Simulation summary

Within RPBE on rescaled r2SCAN geometries, cleavage through a sheet of Re on Ta sites in the (10-10) plane of TaN [P-6m2] (WC-type structure, 2.95 Re per nm² or 1 per 4 primitive cells of the plane, neutral cell, cut between atomic planes 1.70 Å apart, with N outermost on one side and Ta on the other) (remark: not checked against measurements; may be of another magnetic state; the clean faces are a reconstruction, which may need heat to form) is found to have a segregation energy per Re atom from the bulk to the relaxed fracture surface (negative for an embrittler) of -0.90 eV, a relative change in relaxed W_sep vs. the pure crystal of -14.4 % and an ideal work of separation to form two relaxed surfaces of 2.50 J m-2.